Compound & Space group & Theory & E_coh with spin-orbit coupling [eV atom⁻¹] \\
\hline
IrLi2O3 & P-1, no. 2 & r²SCAN & 4.58 \\